Computed values

compound  space group  theory  average bond length from Pb to its 15 closest atoms [Å]
Fe2Sn3Pb  Fmm2  r2SCAN  3.270
Pd2InPb3  Fmm2, orthorhombic  r2SCAN  3.396